Task: estimate the RPBE//rev-vdW-DF2 result for SiO* dissociation to O* and Si* on the Ru(10-11) surface (remark: not checked against measurements).
Answer: reaction energy with each species adsorbed separately -0.59 eV